First-principles data

According to PET-OMat-S (machine-learned potential), HfMo₂CN₂ (P3m1, #156) has a volume of 10.8 Å³/atom.
According to rev-vdW-DF2, InB₅N₆ (P-62m, #189) (at p = 4 GPa) has a volume of 9.5 Å³/atom.